DFT (r2SCAN) gives Al2IrMn2PtRu2 (P-4m2, no. 115) (keeping the Mn2IrCo2PtAl2 lattice) an isotropic aggregate V_S of 3.371 km s⁻¹ and an elastic-constant Debye temperature T_D of 476.3 K.
DFT (PBEsol) predicts that Fe3Ir4Si (I4/mmm, no. 139) (remark: not the ground state) has an isotropic aggregate V_S of 2.623 km s⁻¹ and an elastic-constant Debye temperature T_D of 373.4 K.